formula	space group	system	theory	WF [eV]
MgCu4In	F-43m	(110) surface, ending in half a plane of Cu over MgCu2In	r2SCAN meta-GGA	4.17
P4Pd7Tb3(010)	#12	terminated by P4Pd7Tb3 over P4Pd7Tb3	r2SCAN meta-GGA	4.11
Ba7Ge6	Pnma	(010) surface, ending in half a plane of Ba over BaGe2	r2SCAN meta-GGA	2.26
BaPPd2Sb(118)	#139	terminated by Ba over Pd	r2SCAN meta-GGA	3.55
CaIn(101)	#139	terminated by 2 In over Ca	r2SCAN meta-GGA	3.34
Ba9In4(110)	#87	terminated by Ba over In	r2SCAN meta-GGA	2.32
MoNb5Sn2(001)	#115	terminated by a half-occupied layer of Nb over Nb2Sn	r2SCAN meta-GGA	3.97
Al3Hf5N(10-11)	#193	terminated by Hf over N	r2SCAN meta-GGA	3.40